First-principles data

r²SCAN run on AlCo3MoV3 [P-6m2, no. 187], keeping the Ti3MoCo3Al lattice finished: average DOS within approximately ±0.2 eV of the Fermi level = 1.212 states/eV per atom
rSCAN run on alpha-AuTi, +2% biaxial strain parallel to (001) finished: average DOS within approximately ±0.2 eV of the Fermi level = 0.527 states/eV per atom, average Fermi velocity = 3.984 10⁵ m/s, strain-induced change in total energy = 7.349 meV atom⁻¹, ⟨σ_∥⟩ (tension positive) = 3.678 GPa
r²SCAN run on Ni2ZnLu2 [Immm, no. 71] finished: average DOS within approximately ±0.2 eV of the Fermi level = 0.547 states/eV per atom
AM05 run on Cr8Ta [I4/mmm, no. 139] finished: average DOS within approximately ±0.2 eV of the Fermi level = 0.640 states/eV per atom
HLE17 run on NbHf2Ge2 [P4/mbm, no. 127] finished: average DOS within approximately ±0.2 eV of the Fermi level = 0.488 states/eV per atom
optPBE-vdW run on Pd2BaAs2 [C2/m, no. 12], pressure: 3 GPa (remark: doubtful) finished: average DOS within approximately ±0.2 eV of the Fermi level = 0.482 states/eV per atom
GGA-PBEsol run on Cu2Pt3Ba [P6/mmm, no. 191], +2.4% uniaxial strain parallel to [0001] finished: average DOS within approximately ±0.2 eV of the Fermi level = 0.448 states/eV per atom, strain-induced change in total energy = 4.930 meV atom⁻¹, σ (uniaxial, tension positive) = 4.514 GPa
HSE run on TaGe2 [P6222] finished: average DOS within approximately ±0.2 eV of the Fermi level = 0.308 states/eV per atom
LDA (VWN) run on PbU [I4_1/amd, no. 141] finished: average DOS within approximately ±0.2 eV of the Fermi level = 2.510 states/eV per atom, average Fermi velocity = 1.474 10⁵ m/s, spin polarization around the Fermi energy = 65.49 %, largest single-site spin moment (m_max) = 2.273 μB
SCAN run on Sn2NbTaY2 [P-4m2, no. 115] finished: average DOS within approximately ±0.2 eV of the Fermi level = 0.988 states/eV per atom
TASK run on Hg2Pb3Te5 [R-3m, no. 166] finished: average DOS within approximately ±0.2 eV of the Fermi level = 0.130 states/eV per atom
MS0 run on Hf3Fe [Cmcm] finished: average DOS within approximately ±0.2 eV of the Fermi level = 1.136 states/eV per atom